{"compound": "amorphous InGaZnO₄ cooled from the melt at 3 K/ps", "system": "O atom (neighbours Ga at 1.86 Å (which has 4 O), Zn at 1.94 Å (4 O), In at 2.09 Å (5 O)), defect-free, quenched sample 1, 1 eV broadening, energy scale calibrated to ZnO's measured peak", "method": "LAK with a full core hole on r²SCAN geometries", "remark": "such values missed their lab check; a learned potential made the glass", "onset of the O K-edge absorption (where the cross-section reaches 0.25 Mb) [eV]": 531.81, "centroid of the O K-edge absorption (over 528 to 548 eV) [eV]": 538.48, "peak energy of the O K-edge absorption (1st of 3 peaks) [eV]": 533.4, "peak energy of the O K-edge absorption (2nd of 3 peaks) [eV]": 537.5, "peak energy of the O K-edge absorption (3rd of 3 peaks) [eV]": 543.4}
{"compound": "dicobalt hexacarbonyl tert-butylacetylene adsorbed on α-cristobalite SiO2(101) with 2.4 OSiMe3 and 2.4 OH per nm²", "system": "coverage 0.61 per nm², intact", "method": "r²SCAN+rVV10", "remark": "not checked against measurements; one of several forms of this termination", "adsorption energy (negative if bound) [eV]": -0.67}